At the r2SCAN with half a core hole level, an O atom (neighbours Ga at 1.87 Å (which has 4 O), Zn at 2.09 Å (4 O), In at 2.15 Å (5 O), In at 2.27 Å (6 O); 2.25 Å from the defect) at an O vacancy (charge +2; the missing O was bonded to 2 In, 1 Ga and 1 Zn; nearest metals In at 2.0 Å, Zn at 2.1 Å, Ga at 2.3 Å, In at 2.8 Å and In at 2.8 Å) in a-InGaZnO4 obtained at a quenching rate of 3 K ps⁻¹ (convolved with a 1 eV broadening function, energies calibrated on the observed peak of ZnO) (remark: not checked against measurements; a learned potential made the glass; includes a lasting rearrangement of the glass) shows a peak cross-section of the O K-edge absorption (1st of 2 peaks) of 1.01 Mb and a peak cross-section of the O K-edge absorption (2nd of 2 peaks) of 1.12 Mb.